Calculated properties

Calculations on a surface Ru atom (bonded to 3 H and 9 Ru, and to C of the adsorbate; 0.5 Å above the adsorbate-free surface's top heavy atom) beside intact adsorbed CO on Ru(0001), with a full layer of H in fcc hollows (coverage 0.99 per nm²) with r²SCAN+rVV10 yield an interatomic distance between bonded Ru and H atoms of 1.82 angstrom, a minimum Ru–Ru bond length of 2.76 angstrom, a d_max(Ru–Ru) of 3.01 angstrom and a substrate–adsorbate bond distance d(Ru–C) of 1.85 angstrom.